DFT results

formula & space group & theory & incompressibility [GPa] \\
\hline
In3GaScAlN6 & Cm & MACE-MPA-0 (machine-learned potential) & 124 \\
rhombohedral AlBiLa2O6 & R-3 & SevenNet-0 (machine-learned potential) & 125 \\
orthorhombic ordered Zr0.5Ti0.5GeSi & F222 & PET-OMAD-S (machine-learned potential) & 120 \\
trigonal VTa2N3 & P3 & PET-OMAD-S (machine-learned potential) & 302 \\
cubic W4TaY & F-43m & MACE-MPA-0 (machine-learned potential) & 222 \\
monoclinic Mg3SbAs & C2/m & GGA-PBE & 46 \\
K4ZnAsP & R3m & GGA-PBEsol & 19 \\
YSc5N6 & P2/m & PET-MAD-S 1.6+D3(BJ) (machine-learned potential) & 190 \\
orthorhombic Y2STe2 & Amm2 & PET-OMat-S (machine-learned potential) & 47 \\
rhombohedral GaInS3 & R3c & PET-OMat-S (machine-learned potential) & 67 \\
monoclinic ordered Hf0.5Zr0.5Br2Cl2 & P2 & PET-OMAD-S+D3(BJ) (machine-learned potential) & 14 \\
trigonal ordered AlAs0.5Sb0.5 & P3m1 & PET-MAD-S 1.6 (machine-learned potential) & 59 \\